At the PBEsol level, tetragonal CuNiZr$_4$ (#124) shows a V/N of 18 Å^3/atom.
According to HSE06, a neutral missing Ga atom (v$_{\mathrm{Ga}}$) (site 2 of 4) in tetragonal Ga$_9$TiSc$_2$ (#123) (24-atom cell) has a density of states within about 0.4 eV of the Fermi energy of 0.295 states/eV per atom.